{"compound": "Rh4PdPt4", "space_group": "I4/mmm", "method": "DFT (r2SCAN)", "NN Pd–Pt separation [Å]": 2.72, "NN Rh–Pt separation [Å]": 2.73}
{"compound": "ScMn4Ge6", "space_group": "I-42m, no. 121", "method": "DFT (r2SCAN)", "Sc 3d projected DOS at the Fermi level (states/eV per Sc atom)": 0.23, "Mn 3d projected DOS at the Fermi level (states/eV per Mn atom)": 0.47, "Ge 4s projected DOS at the Fermi level (states/eV per Ge atom)": 0.013, "Ge 4p projected DOS at the Fermi level (states/eV per Ge atom)": 0.12}
{"compound": "PaHfMoO6", "space_group": "P-31c, no. 163", "method": "r2SCAN+U", "average Bader volume per Pa atom [Å3]": 15.8, "average Bader volume per Hf atom [Å3]": 10.1, "average Bader volume per Mo atom [Å3]": 13.5, "average Bader volume per O atom [Å3]": 13.1}
{"compound": "K3AgS2", "space_group": "R-3c, no. 167", "method": "r2SCAN+rVV10", "electron occupation of the 3p subshell per potassium atom": 6.0, "K 3p-band center vs. VBM (occupied states) [eV]": -13.09, "electron occupation of the 4d subshell per silver atom": 9.8, "Ag 4d-band center vs. VBM (occupied states) [eV]": -3.34, "electron occupation of the 3p subshell per sulfur atom": 5.3, "S 3p-band center vs. VBM (occupied states) [eV]": -0.80}